Calculated properties

1. OH-covered a-InGaZnO₄ with 6.9 OH nm⁻², reaction O-In(NMe2)2* + H2O → O-In(NMe2)(OH)* + HNMe2 (co-reactant's ligand exchange; following O-H* + In(NMe2)3 → O-In(NMe2)2* + HNMe2; the grafted In is bonded to one O and one OH of the surface), slab model with a 1.16 nm² lateral cell: transition-state theory on RPBE//r2SCAN+rVV10 (remark: r2SCAN+rVV10 missed its lab check on barriers; a barrierless path may exist; one patch of a glass that a learned potential made; the products lie above the transition state) log₁₀ of the first-order rate constant for reaction from the adsorbed state, in s⁻¹, at 100 °C 11.8, log₁₀ of the first-order rate constant for reaction from the adsorbed state, in s⁻¹, at 200 °C 12.0, log₁₀ of the first-order rate constant for reaction from the adsorbed state, in s⁻¹, at 300 °C 12.1, log₁₀ of the first-order rate constant for reaction from the adsorbed state, in s⁻¹, at 400 °C 12.2
2. H-passivated Si₀.₅Ge₀.₅(001)-2×1, except at the reaction site, pseudomorphic to Si with −2.0% in-plane strain, reaction Si2H6(g) → SiH3* + SiH3* (dissociative adsorption) at the two atoms of one dimer (bare Ge and bare Ge), slab model with a 2.36 nm² lateral cell: transition-state theory on rev-vdW-DF2//r2SCAN+rVV10 (remark: r2SCAN+rVV10 missed its lab check on barriers; one random arrangement of the alloy) log₁₀ of the first-order rate constant for reaction from the adsorbed state, in s⁻¹, at 800 °C 9.4, log₁₀ of the first-order rate constant for reaction from the adsorbed state, in s⁻¹, at 1000 °C 9.7
3. otherwise H-covered Si(001)-2×1, reaction SiH3Cl(g) → SiH3* + Cl* (dissociative adsorption) at the two atoms of one dimer (bare Si and bare Si), 2.36 nm² cell: transition-state theory on HSE06-D3(BJ)//r2SCAN+rVV10 (remark: r2SCAN+rVV10 missed its lab check on barriers) log₁₀ of the first-order rate constant for reaction from the adsorbed state, in s⁻¹, at 800 °C 11.6, log₁₀ of the first-order rate constant for reaction from the adsorbed state, in s⁻¹, at 1000 °C 11.7
4. hydroxylated m-ZrO₂(001) (7.5 bridging OH nm⁻²), reaction O-H* + AlMe2(OiPr) → O-AlMe(OiPr)* + CH4 (first ligand exchange), slab model with a 1.07 nm² lateral cell: transition-state theory on HSE06-D3(BJ)//r2SCAN+rVV10 (remark: r2SCAN+rVV10 missed its lab check on barriers) log₁₀ of the first-order rate constant for reaction from the adsorbed state, in s⁻¹, at 100 °C 3.1, log₁₀ of the first-order rate constant for reaction from the adsorbed state, in s⁻¹, at 200 °C 5.1, log₁₀ of the first-order rate constant for reaction from the adsorbed state, in s⁻¹, at 300 °C 6.4, log₁₀ of the first-order rate constant for reaction from the adsorbed state, in s⁻¹, at 400 °C 7.4
5. clean Cu(111), reaction F* + H* → HF (ligand's removal by adsorbed hydrogen; following HF → F* + H*), slab model with a 0.88 nm² lateral cell: transition-state theory on rev-vdW-DF2//r2SCAN+rVV10 (remark: not checked against measurements) log₁₀ of the first-order rate constant for barrier crossing at 100 °C, in s⁻¹ 0.7, log₁₀ of the first-order rate constant for barrier crossing at 200 °C, in s⁻¹ 3.6, log₁₀ of the first-order rate constant for barrier crossing at 300 °C, in s⁻¹ 5.4, log₁₀ of the first-order rate constant for barrier crossing at 400 °C, in s⁻¹ 6.8
6. otherwise clean Si(001)-2×1 with one C atom in the nearest like top site not bonded to the site, reaction H* + H* → H2(g) (recombinative desorption) at neighbouring atoms of two dimers in one row (Si-H and Si-H), slab model with a 2.36 nm² lateral cell: transition-state theory on RPBE//r2SCAN+rVV10 (remark: r2SCAN+rVV10 missed its lab check on barriers; a bare dimer is flat rather than buckled in some state; a state with two lone dangling bonds may have a lower, spin-polarized form) log₁₀ of the first-order rate constant for barrier crossing at 400 °C, in s⁻¹ -1.3, log₁₀ of the first-order rate constant for barrier crossing at 600 °C, in s⁻¹ 2.2, log₁₀ of the first-order rate constant for barrier crossing at 800 °C, in s⁻¹ 4.4, log₁₀ of the first-order rate constant for barrier crossing at 1000 °C, in s⁻¹ 5.9
7. hydroxylated α-Al2O3(0001), with 15.3 bridging OH per nm², reaction O-Hf(NEtMe)3* + H2O → O-Hf(NEtMe)2(OH)* + HNEtMe (co-reactant's ligand exchange; following O-H* + Hf(NEtMe)4 → O-Hf(NEtMe)3* + HNEtMe; the grafted Hf is bonded to one O and two OH of the surface), 1.37 nm² cell: transition-state theory on ωB97M-V//r2SCAN+rVV10 (remark: r2SCAN+rVV10 missed its lab check on barriers) log₁₀ of the first-order rate constant for reaction from the adsorbed state, in s⁻¹, at 300 °C 5.2, log₁₀ of the first-order rate constant for reaction from the adsorbed state, in s⁻¹, at 400 °C 6.3
8. (101) face of low cristobalite (SiO₂) carrying 4.9 NH₂ per nm², reaction N-H* + Hf(NEtMe)4 → N-Hf(NEtMe)3* + HNEtMe (first ligand exchange), slab model with a 1.63 nm² lateral cell: transition-state theory on r2SCAN+rVV10 (remark: this method missed its lab check on barriers; the surface is metastable, as it has a lower form) log₁₀ of the first-order rate constant for reaction from the adsorbed state, in s⁻¹, at 100 °C 5.8, log₁₀ of the first-order rate constant for reaction from the adsorbed state, in s⁻¹, at 200 °C 7.2, log₁₀ of the first-order rate constant for reaction from the adsorbed state, in s⁻¹, at 300 °C 8.1, log₁₀ of the first-order rate constant for reaction from the adsorbed state, in s⁻¹, at 400 °C 8.7
9. clean surface of amorphous HfO₂, ligand transfer O* + Hacnac → O-H* + acnac* (acnac = 4-iminopent-2-en-2-olate), which hands acnac to a top Hf atom (originally bonded to 5 O), periodic surface cell, 1.19 nm² in area: transition-state theory on r2SCAN+rVV10 (remark: not checked against measurements; one patch of a glass that a learned potential made) log10 of the first-order rate constant in s⁻¹ for reaction of the adsorbed reactant at 150 °C 9.0, log10 of the first-order rate constant in s⁻¹ for reaction of the adsorbed reactant at 250 °C 9.7, log10 of the first-order rate constant in s⁻¹ for reaction of the adsorbed reactant at 350 °C 10.1
10. Ge(100)-(2×1) bearing one H and one SH per dimer, with the SH groups lined up along one side of the row, etch step (*Ge)2(*GeH)Ge(SH) + HF(g) + HF(g) → (*Ge)2(*GeH)GeF + HF(g) + H2S(g) (HF replacing SH, with a second HF as the proton's relay), at a site where one Ge atom starts bonded to S at 2.26, Ge at 2.45, Ge at 2.46, Ge at 2.50 Å, 1.28 nm² cell: transition-state theory on RPBE//r2SCAN+rVV10 (remark: r2SCAN+rVV10 missed its lab check on barriers; the products lie above the transition state) log10 of the first-order rate constant in s⁻¹ for reaction of the adsorbed reactant at 25 °C -2.4, log10 of the first-order rate constant in s⁻¹ for reaction of the adsorbed reactant at 250 °C 3.7, log10 of the first-order rate constant in s⁻¹ for reaction of the adsorbed reactant at 600 °C 7.0
11. Ga-adatom-stabilized clean GaN(0001)-(2×2) surface, reaction GaCl3(g) → GaCl2* + Cl* (dissociative adsorption; GaCl2 goes to the Ga adatom and Cl to the Ga rest atom) at an adatom and the nearest rest atom (bare Ga and bare Ga), slab model with a 1.05 nm² lateral cell: transition-state theory on HSE06-D3(BJ)//r2SCAN+rVV10 (remark: r2SCAN+rVV10 missed its lab check on barriers; the saddle may be that of another motion) log₁₀ of the first-order rate constant for reaction from the adsorbed state, in s⁻¹, at 700 °C 9.9, log₁₀ of the first-order rate constant for reaction from the adsorbed state, in s⁻¹, at 900 °C 10.4, log₁₀ of the first-order rate constant for reaction from the adsorbed state, in s⁻¹, at 1100 °C 10.7
12. Mo(110), with half a layer of O in threefold hollows (2×1), reaction N2H4 → NHNH2* + H* (dissociative adsorption), 1.12 nm² cell: transition-state theory on RPBE//r2SCAN+rVV10 (remark: r2SCAN+rVV10 missed its lab check on barriers) log₁₀ of the first-order rate constant for reaction from the adsorbed state, in s⁻¹, at 100 °C 6.2, log₁₀ of the first-order rate constant for reaction from the adsorbed state, in s⁻¹, at 200 °C 7.6, log₁₀ of the first-order rate constant for reaction from the adsorbed state, in s⁻¹, at 300 °C 8.6, log₁₀ of the first-order rate constant for reaction from the adsorbed state, in s⁻¹, at 400 °C 9.2